{"compound": "Y6As2SbBi3", "space_group": "P-1", "system": "La substituting for Y (next to 3 As and 3 Bi), 1 in 18", "method": "optB88-vdW", "remark": "doubtful: it includes the strain energy of another functional's geometry", "substitution energy [eV]": -0.04}
{"compound": "Nb6MoCr", "space_group": "I4/mmm", "system": "Mn substituting for Cr, 1 in 4", "method": "PBEsol", "substitution energy [eV]": -0.42}
{"compound": "Ba2CuO3", "space_group": "Immm", "system": "Hf substituting for Cu, 1 in 5", "method": "r2SCAN+rVV10+SOC", "remark": "doubtful: it includes the strain energy of another functional's geometry", "substitution energy [eV]": -4.66}
{"compound": "TaPO5", "space_group": "P4/nmm", "system": "Ge substituting for P, 1 in 8", "method": "r2SCAN", "remark": "doubtful", "substitution energy [eV]": 5.19}
{"compound": "lanthanum copper antimonide (LaCu2Sb2)", "space_group": "Cmme", "system": "Pb replacing Sb (Pb_Sb) (5-fold site), 1 in 12", "method": "PET-OMAD-S (machine-learned potential)", "substitution energy [eV]": 0.58}
{"compound": "nickel(II) aluminate (NiAl2O4)", "space_group": "I41/amd", "system": "P replacing Al (P_Al), 1 in 8", "method": "r2SCAN", "remark": "doubtful: it includes the strain energy of another functional's geometry", "substitution energy [eV]": 4.12}
{"compound": "inverse Heusler Mn2CoGe", "space_group": "F-43m", "system": "Sb substituting for Ge, 1 in 8", "method": "r2SCAN", "remark": "doubtful: the run may have ended in a false, metastable or unconverged electronic or spin state", "substitution energy [eV]": -0.48}
{"compound": "tungsten diphosphide (WP2)", "space_group": "Cmc21", "system": "Se replacing W (Se_W), 1 in 12", "method": "PBEsol", "substitution energy [eV]": 3.76}
{"compound": "MgNiZn11", "space_group": "P-1", "system": "Ga substituting for Zn (next to 10 Zn), 1 in 22", "method": "BEEF-vdW", "substitution energy [eV]": 0.21}
{"compound": "stannite Cu2HgSnTe4", "system": "Ge replacing Te (Ge_Te), 1 in 16", "method": "LDA", "remark": "doubtful: it includes the strain energy of another functional's geometry", "substitution energy [eV]": 1.22}
{"compound": "Mg4Sc3Ag intermetallic", "space_group": "P4/mmm", "system": "Cd replacing Sc (Cd_Sc) (14-fold site), 1 in 12", "method": "MS-B86bl", "remark": "doubtful: it includes the strain energy of another functional's geometry", "substitution energy [eV]": -0.19}
{"compound": "rutile titanium(IV) oxide", "system": "Ce replacing Ti (Ce_Ti), 1 in 8", "method": "PBEsol", "substitution energy [eV]": 0.20}
{"compound": "indium aluminum arsenide (In2Al5As7)", "space_group": "Cm", "system": "Sn replacing Al (Sn_Al) (site 2 of 5), 1 in 15", "method": "vdW-DF-cx", "remark": "doubtful: it includes the strain energy of another functional's geometry", "substitution energy [eV]": 1.52}
{"compound": "YRhZn4 intermetallic", "space_group": "F-43m", "system": "Hf replacing Y (Hf_Y), 1 in 4", "method": "PET-OMat-S (machine-learned potential)", "substitution energy [eV]": 0.74}
{"compound": "barium nickel bismuth oxide (Ba2NiBiO6)", "space_group": "Fm-3m", "system": "Mn replacing Ni (Mn_Ni), 1 in 4", "method": "r2SCAN", "substitution energy [eV]": -3.80}
{"compound": "Ba5Nb4O15", "space_group": "P-3m1", "system": "Ta substituting for Nb (3-fold site), 1 in 4", "method": "r2SCAN", "substitution energy [eV]": -0.40}
{"compound": "CaAu2Al intermetallic", "space_group": "Pnma", "system": "In replacing Al (In_Al), 1 in 8", "method": "r2SCAN+SOC", "remark": "doubtful: it includes the strain energy of another functional's geometry", "substitution energy [eV]": 0.44}
{"compound": "LaPdAuIn intermetallic", "space_group": "R3m", "system": "Li replacing Au (Li_Au), 1 in 8", "method": "PBEsol", "substitution energy [eV]": 0.58}
{"compound": "Zr2AgIn intermetallic", "space_group": "I4/mmm", "system": "Ga replacing In (Ga_In), 1 in 8", "method": "PET-OMat-S (machine-learned potential)", "substitution energy [eV]": -0.34}
{"compound": "NbIr3", "space_group": "Pm-3m", "system": "Zn substituting for Nb, 1 in 8", "method": "BLYP", "remark": "doubtful: it includes the strain energy of another functional's geometry", "substitution energy [eV]": 1.87}
{"compound": "tetragonal barium dioxide", "space_group": "I4/mmm", "system": "Zr replacing Ba (Zr_Ba), 1 in 16", "method": "PBEsol", "remark": "doubtful: the cells may differ in a second way, such as a distortion that only some of them made, so their differences needn't come from the stated change", "substitution energy [eV]": -1.71}
{"compound": "Zr2FePd9 intermetallic", "space_group": "P4/mmm", "system": "Ta replacing Zr (Ta_Zr), 1 in 4", "method": "PET-OMat-S (machine-learned potential)", "substitution energy [eV]": 1.39}
{"compound": "indium monoarsenide (InAs)", "system": "W replacing In (W_In), 1 in 16", "method": "BLYP", "remark": "doubtful: it includes the strain energy of another functional's geometry", "substitution energy [eV]": 2.59}
{"compound": "D022 TiAl3", "space_group": "I4/mmm", "system": "Au substituting for Ti, 1 in 9", "method": "LDA", "remark": "doubtful: it includes the strain energy of another functional's geometry", "substitution energy [eV]": 1.43}